Computed values

compound	system	functional	computed band gap [eV]	observed
rhombohedral WS₂	[112̄0] axis strained uniaxially by -1.6%	HSE06@PBE	1.36	unstrained WS2 (3R, R3m): optical gap 2.07 eV